Calculated properties

compound  space group  method  ΔH_f [eV/atom]
intermetallic Lu₃Ru₂Pd  P4/mmm  r2SCAN meta-GGA  -0.7